Cs6 S1 Se1 Te2 (space group P3), constrained to the Fr6Te2SeS lattice / hybrid DFT (HSE06) (remark: without LO-TO splitting) / maximum zone-center phonon frequency (no LO-TO splitting): 378 cm^-1